Simulation summary

Ga<sub>5</sub>Pd<sub>5</sub>Sr<sub>2</sub> (Pmmm) by r²SCAN → unscreened plasma energy of the conduction electrons 4.69 eV, minimum unscreened ħω_p over polarizations 4.06 eV, first (lowest) plasmon energy 12.91 eV, plasmonic figure of merit −ε′/ε″ at 633 nm 0.82, total solar absorptance of an opaque surface 32 %, luminous transmittance of a 10 nm thick film 40 %
Zn<sub>3</sub>Pd<sub>4</sub>MgSr<sub>2</sub> (P-4m2) by r²SCAN → unscreened plasma energy of the conduction electrons 4.20 eV, minimum unscreened ħω_p over polarizations 3.85 eV, first (lowest) plasmon energy 6.39 eV, plasmonic figure of merit −ε′/ε″ at 633 nm 0.92, total solar absorptance of an opaque surface 32 %, luminous transmittance of a 10 nm thick film 37 %
InRu<sub>5</sub>Nb<sub>4</sub> (P4/mmm) by r²SCAN → unscreened plasma energy of the conduction electrons 3.74 eV, minimum unscreened ħω_p over polarizations 1.36 eV, first (lowest) plasmon energy 11.34 eV, total solar absorptance of an opaque surface 42 %, luminous transmittance of a 10 nm thick film 13 %, hyperbolic window width 0.00 eV
MgAl5 (P1) by r²SCAN → unscreened plasma energy of the conduction electrons 10.22 eV, minimum unscreened ħω_p over polarizations 9.84 eV, first (lowest) plasmon energy 15.11 eV, plasmonic figure of merit −ε′/ε″ at 633 nm 3.2, total solar absorptance of an opaque surface 8 %, luminous transmittance of a 10 nm thick film 10 %
SrZnAl3 (Cmcm) by r²SCAN → unscreened plasma energy of the conduction electrons 4.59 eV, minimum unscreened ħω_p over polarizations 2.65 eV, first (lowest) plasmon energy 12.71 eV, total solar absorptance of an opaque surface 41 %, luminous transmittance of a 10 nm thick film 17 %, hyperbolic window width 0.00 eV
Sr2Ir4GeAs3 (P-4m2) by r²SCAN → unscreened plasma energy of the conduction electrons 3.56 eV, minimum unscreened ħω_p over polarizations 1.90 eV, first (lowest) plasmon energy 17.25 eV, plasmonic figure of merit −ε′/ε″ at 633 nm 0.24, total solar absorptance of an opaque surface 44 %, luminous transmittance of a 10 nm thick film 36 %
GaAuSc<sub>2</sub> (P4/mmm) by r²SCAN → unscreened plasma energy of the conduction electrons 4.55 eV, minimum unscreened ħω_p over polarizations 4.43 eV, first (lowest) plasmon energy 12.86 eV, total solar absorptance of an opaque surface 48 %, luminous transmittance of a 10 nm thick film 32 %, hyperbolic window width 0.00 eV
Cd<sub>8</sub>Pt<sub>4</sub>Ca<sub>3</sub> (Fm-3m) by r²SCAN → unscreened plasma energy of the conduction electrons 3.25 eV, first (lowest) plasmon energy 8.66 eV, plasmonic figure of merit −ε′/ε″ at 633 nm 0.80, total solar absorptance of an opaque surface 31 %, luminous transmittance of a 10 nm thick film 40 %, mean imaginary part of the interband dielectric function from 800 to 2500 nm 38
AgPd<sub>2</sub>Mn (I4/mmm) by r²SCAN → unscreened plasma energy of the conduction electrons 5.23 eV, minimum unscreened ħω_p over polarizations 5.16 eV, first (lowest) plasmon energy 7.81 eV, plasmonic figure of merit −ε′/ε″ at 633 nm 0.05, total solar absorptance of an opaque surface 39 %, luminous transmittance of a 10 nm thick film 17 %
Cu<sub>2</sub>CeLaGe<sub>2</sub> (P-3m1) by r²SCAN → unscreened plasma energy of the conduction electrons 1.63 eV, minimum unscreened ħω_p over polarizations 0.83 eV, first (lowest) plasmon energy 13.75 eV, total solar absorptance of an opaque surface 51 %, luminous transmittance of a 10 nm thick film 33 %, hyperbolic window width 0.00 eV
RhRuLa<sub>6</sub> (R-3) by r²SCAN → unscreened plasma energy of the conduction electrons 2.42 eV, minimum unscreened ħω_p over polarizations 2.36 eV, first (lowest) plasmon energy 9.97 eV, plasmonic figure of merit −ε′/ε″ at 633 nm 0.25, total solar absorptance of an opaque surface 41 %, luminous transmittance of a 10 nm thick film 28 %
EuCo2As2 (I4/mmm, #139) by r²SCAN → unscreened plasma energy of the conduction electrons 3.50 eV, minimum unscreened ħω_p over polarizations 3.29 eV, first (lowest) plasmon energy 17.12 eV, plasmonic figure of merit −ε′/ε″ at 633 nm 0.07, total solar absorptance of an opaque surface 48 %, luminous transmittance of a 10 nm thick film 36 %